Q: What does binary-encounter-Bethe (BEB) theory on G0W0 levels//ωB97X-D3(BJ) give for gaseous MoOCl(NMe2) (name: chloro(dimethylamido)oxomolybdenum) (remark: not checked against measurements; a ground state's spin is unsure)?
A: The peak total electron-impact ionisation cross-section is 18.5 Å² and the position of the maximum in the electron ionisation cross-section is 76 eV.

Task: estimate the DD-PBE0 on HSE06 geometries result for a silicon antisite on the carbon site paired with interstitial oxygen (Si_C–Oᵢ) in 4H-carborundum (4H polytype, C(h) site, q = -1, S = 1/2, symmetry ~Cs) (remark: this charge is never the stable one).
Answer: N↑ − N↓ summed over all C atoms 0.21 electrons, N↑ − N↓ summed over all O atoms 0.14 electrons and N↑ − N↓ summed over all Si atoms 0.65 electrons

Q: What does r²SCAN+rVV10 on r²SCAN geometries give for one impact of a neutral 25 eV Kr atom on initially bare Si(100), with buckled dimers (p(2×2)), after adding 13.5 F per nm² (incident along the normal, aimed at a point 0.1 Å from the highest Si atom, on a line that passes 1.30 Å from F 0.8 Å above the top and 1.50 Å from F 0.6 Å above the top, slab at 0 K) (remark: not checked against measurements; the slab is thin for this impact; one trajectory, not a mean)?
A: The reaction energy for initial slab + free projectile → relaxed slab + outgoing species at rest is 4.31 eV.

Task: estimate the DD-r²SCAN result for interstitial carbon (Cᵢ) in α-aluminum(III) oxide (R3̄c) (lowest-energy structure taken separately for each charge) (remark: a doubtful state; the supercell may bias an open shell's anisotropy; not checked against measurements).
Answer: lowest principal elastic dipole moment at charge -1 and EF = Ev (positive sign: defect expands the lattice) 9.3 eV, middle eigenvalue of the elastic dipole tensor, charge state -1, EF at the valence band maximum (positive for lattice expansion) 21.2 eV and elastic dipole tensor, max. principal value (q = -1, EF at VBM, > 0 for expansion) 33.0 eV

Task: estimate the PBEsol result for 6.25 cat.% La-doped tetragonal HfO₂ (P42/nmc) with 1.56% compensating plus 1.56% uncompensated vacancies on the O sites (zero external stress, random alloy modelled by one Hf₃₀La₂O₆₂ SQS) (remark: the same calculation in r2SCAN+rVV10 missed its lab check; the tetragonal cell is distorted, and is tetragonal only on average).
Answer: energy difference from the polar Pca2_1 phase, E − E(Pca2_1) 26.1 meV per formula unit

Task: estimate the PBEsol on r²SCAN geometries result for dissolved Ga in Ni3Si (Pm-3m) (rich limits set by the pure elements or spontaneous vacancies, ignoring other compounds) (remark: not checked against measurements).
Answer: equilibrium Ea for interstitial diffusion from the ground-state site, Ni-rich 5.74 eV and equilibrium Ea for interstitial diffusion from the ground-state site, Si-rich 4.94 eV

Q: What does HSE06 ΔSCF on r²SCAN geometries give for an O atom (of a hydroxyl; neighbours In at 2.16 Å (which has 6 O), In at 2.20 Å (6 O), In at 2.36 Å (6 O); H at 0.975 Å; 0.98 Å from the defect) at interstitial H (charge +1; as a hydroxyl; nearest metals In at 2.5 Å, Zn at 2.6 Å, In at 2.6 Å, Zn at 2.7 Å and Zn at 2.8 Å) in amorphous indium gallium zinc oxide with an atomic ratio of In:Ga:Zn = 2:1:3 (remark: a learned potential made the glass; without the cell's charged background, about 0.2 eV higher per unit of positive charge)?
A: The O 1s core-level shift (CLS) from the mean O binding energy in the pristine film is 1.64 eV.

Task: estimate the optB86b-vdW on r²SCAN geometries result for vacancy-mediated migration of osmium in iridium (Fm3̄m) (occupying the Ir lattice site, associated with a missing Ir atom) (remark: the same calculation in r2SCAN missed its lab check on differences between solutes).
Answer: intrinsic diffusion activation energy (equilibrium vacancies) 4.88 eV and Q at fixed vacancy concentration 3.13 eV

Task: estimate the RPBE on r²SCAN geometries result for Ga impurity in ruthenium monosilicide (Pm3̄m) (Δμi ≤ 0 and vacancy E_f ≥ 0 as the only bounds on the rich limits, no limits from other compounds) (remark: not checked against measurements; this route is in doubt).
Answer: equilibrium Ea for interstitial diffusion from the ground-state site, Ru-rich 7.61 eV and equilibrium Ea for interstitial diffusion from the ground-state site, Si-rich 7.14 eV

Task: estimate the harmonic transition-state theory on optB88-vdW//rev-vdW-DF2 result for the conversion of Al(CH₃CH(CH₂)CH₃)3* and RuCl₄* into Al(CH₃CH(CH₂)CH₃)3Cl* and RuCl₃* on aluminum/ruthenium-terminated RuAl(110) (remark: the same calculation in rev-vdW-DF2 missed its lab check on barriers; only an estimate, as no saddle converged; further bonds break past the saddle).
Answer: log10 of the forward rate constant in site⁻¹ s⁻¹ at 200 °C and unit coverages -3.6, log10 of the forward rate constant in site⁻¹ s⁻¹ at 300 °C and unit coverages -0.6, log10 of the forward rate constant in site⁻¹ s⁻¹ at 400 °C and unit coverages 1.5 and log10 kb (s⁻¹ per site, unit coverages) at 300 °C 8.0

Q: What does r2SCAN give for an O atom (of a hydroxyl; neighbours Ga at 2.03 Å (which has 5 O), Ga at 2.05 Å (6 O), Ga at 2.28 Å (6 O); H at 0.978 Å; 0.98 Å from the defect) at interstitial H (charge +1; as a hydroxyl; nearest metals Ga at 2.4 Å, Ga at 2.5 Å, In at 2.7 Å, Ga at 2.9 Å and Ga at 3.0 Å) in amorphous In-Ga-Zn oxide (In:Ga:Zn = 2:3:1) (remark: not checked against measurements; a learned potential made the glass; without the cell's charged background, about 0.2 eV higher per unit of positive charge; with the core hole its sign may differ)?
A: The O 1s BE shift (initial state only) vs. mean O BE of the defect-free film is 0.64 eV and the initial-state oxygen 1s core-electron binding energy minus that of the same atom without the defect is 1.55 eV.

Task: estimate the rev-vdW-DF2//r²SCAN+rVV10 result for WF₆ on an initially clean (110) surface of GaP (adsorbed as the whole molecule, 0.80 per square nanometre) (remark: the same calculation in r2SCAN+rVV10 missed its lab check).
Answer: adsorbate binding energy Eb (more negative = stronger binding) -0.49 eV